First-principles data

With r2SCAN meta-GGA, we obtain for W migration by the vacancy mechanism in Ta2C [P-3m1] (on Ta's site, paired with a vacancy of Ta) (remark: not checked against measurements; activation energies built on it missed their lab check) an E_m in the (001) plane of 3.88 eV, an upper bound on the migration barrier for three-dimensional diffusion of 4.36 eV and a highest saddle-point energy for solute jumps, relative to the most stable solute–vacancy pair of 3.88 eV.
Calculations on W(NtBu)2(NMe2)2 adsorbed on hydroxylated α-Al2O3(0001), with 15.3 bridging OH per nm² (coverage 0.73 per nm², intact) with HSE06-D3//r2SCAN+rVV10 (remark: not checked against measurements) yield a binding energy to the surface (negative if bound) of -1.23 eV.
With r2SCAN+rVV10//rev-vdW-DF2, we obtain for adsorbed [Ru(acac)3] on the (10-11) surface of ruthenium (acac: acetylacetonate) (remark: the same calculation in rev-vdW-DF2 missed its lab check; close to its periodic image, so may depend on the cell's size) a ΔE_ads (negative for stable adsorption) of -6.45 eV and a ΔE_form (ref. Ru(s), CH4(g), H2O(g), H2(g)) of 12.46 eV.
With LAK on r2SCAN geometries, we obtain for an In atom (bonded to 5 O; 3.89 Å from the defect) at an O vacancy (charge 0; the missing O was bonded to 3 In; nearest metals In at 1.5 Å, In at 1.9 Å, In at 2.9 Å, In at 3.5 Å and In at 3.7 Å) in amorphous In-Ga-Zn oxide (In:Ga:Zn = 4:1:1) (remark: such values missed their lab check, which had only other elements; a learned potential made the glass; the structure isn't a minimum in HSE06) a ¹¹⁵In quadrupolar coupling constant C_Q of -252 MHz.
With rev-vdW-DF2//r2SCAN+rVV10, we obtain for SiPh(OMe)3 adsorbed on amorphous SiO2 with 4.1 Si-CH3 per nm² (coverage 0.69 per nm², intact) (remark: not checked against measurements; one small patch, and a learned potential made the glass) a binding energy to the surface (negative if bound) of -0.78 eV.
Calculations on the reaction Ru(C6H6)(chd) → Ru(C6H6)* + chd (Ru(C6H6)(chd) = (benzene)(1,3-cyclohexadiene)ruthenium) at a full inhibitor layer of acetic acid (bound by AcOH + NH2* → C2H3O2* + NH3; 4.3 per nm²) on a-Si3N4 surface bearing 4.3 NH2 groups and 4.3 NH groups per nm² (1.16 nm² cell) with optB88-vdW//r2SCAN+rVV10 (remark: not checked against measurements; from a constrained structure, not a true saddle; its edge-sharing tetrahedra may be unusually reactive; one patch of a glass that a learned potential made; the constraint may raise the top; the slab has a lower form; the true top may be higher) yield a transition-state energy referenced to the reactants at infinite separation of 2.74 eV, an activation barrier relative to the adsorbed state of 3.76 eV and a transition-state energy difference between the inhibited and uninhibited surfaces (inhibited − uninhibited, each at its best site) of 1.29 eV.
Calculations on the reaction SiH4(g) + H* → SiH3* + H2(g) (exchange with a surface group; the molecule's Si atom gives one of its own H atoms to the leaving group, and takes the surface's) at a surface Si atom on hydrogen-covered silicon (110) surface (1.25 nm² cell) with r2SCAN+rVV10 (remark: not checked against measurements) yield an E_ads of the unreacted molecule (negative = bound) of -0.13 eV, an E_rxn (separated products vs. separated reactants) of -0.07 eV, a reaction energy from separated reactants to adsorbed products, before desorption of -0.09 eV and a desorption energy E_des (gaseous product) of 0.01 eV.
With HSE06 on r2SCAN geometries, we obtain for an O atom (bonded to 1 In and 2 Ga; 3.75 Å from the defect) at an O vacancy (charge 0; the missing O was bonded to 1 In and 2 Ga; nearest metals In at 1.6 Å, Ga at 1.7 Å, Ga at 2.9 Å, In at 3.1 Å and Zn at 3.4 Å) in amorphous In-Ga-Zn oxide (In:Ga:Zn = 1:2:1) (remark: such values missed their lab check; a learned potential made the glass; includes a lasting rearrangement of the glass) a ¹⁷O NMR quadrupolar coupling parameter C_Q of 6.34 MHz.
With RPBE, we obtain for Pt–Al vacancy pair in Al2Pt [Fm-3m, no. 225] (remark: not checked against measurements) an association energy (Al vacancy and Pt vacancy, positive means attraction) of 0.30 eV.
Calculations on the gas-phase reaction MoOF4 + cyclo[NHSiH2NHSiH2] → MoO(NHSiH2NHSiH2F)F3 (second reactant: a molecular model of a silazane ring of two Si; surface modeled: silicon nitride) with CCSD(T)//ωB97X-D3(BJ) (remark: not checked against measurements; the new group bends back onto the metal, which a surface may not allow; a structure keeps a stray imaginary mode) yield an enthalpy of reaction at 298 K of -183.3 kJ/mol.
With r2SCAN-D4//ωB97X-D3(BJ), we obtain for dissociative electron capture by gaseous C2F3Cl to give C2F3 + Cl⁻ (parent molecule: chlorotrifluoroethylene) (remark: not checked against measurements) a thermochemical threshold at 0 K of 0.48 eV.
With DFT-LDA, we obtain for wurtzite ZnO alloyed with Li and Sc at 25% and 25% of the cation sites, respectively (stress-free, one quasi-random Zn24Li12Sc12O48 cell) (remark: the same calculation in r2SCAN+rVV10 missed its lab check) an in-plane optical dielectric constant (perpendicular to c) of 4.11 and an ε_∞,∥ of 4.22.
With ωB97M-V without VV10//ωB97X-D3(BJ), we obtain for gaseous WCl4Br (name: bromotetrachlorotungsten) a dipole moment of 0.26 D.
With rev-vdW-DF2, we obtain for MoP2 [Cmc21] (remark: not checked against measurements) a formation free energy at 200 °C with harmonic phonons, referenced to solid Mo and black phosphorus of -0.527 eV/atom, a formation free energy at 300 °C with harmonic phonons, referenced to solid Mo and black phosphorus of -0.521 eV/atom and a formation free energy at 400 °C with harmonic phonons, referenced to solid Mo and black phosphorus of -0.516 eV/atom.
With PBEsol + transition-state theory with r2SCAN vibrations, we obtain for Al2Y [Fd-3m] (0.2 at.% excess Al) (remark: the same calculation in r2SCAN missed its lab check on diffusion in compounds; a lower path may exist) an E_a of the net-transport (non-tracer) diffusivity of Al at 300 °C of 2.85 eV, a log₁₀(D / cm² s⁻¹) for net Al transport at 100 °C (non-tracer) of -37.2, a log₁₀(D / cm² s⁻¹) for net Al transport at 300 °C (non-tracer) of -26.1 and a log₁₀(D / cm² s⁻¹) for net Al transport at 400 °C (non-tracer) of -22.2.
With CCSD(T)//PBE0-D3(BJ), we obtain for the gas-phase reaction BH3 → BH2 + H (remark: not checked against measurements) a reaction enthalpy at 298 K of 438.9 kJ/mol.